Calculated properties

A sheet of NbSeSBr2 (C2/m) (2 layers) was studied in LDA, where its EA equals 4.65 eV.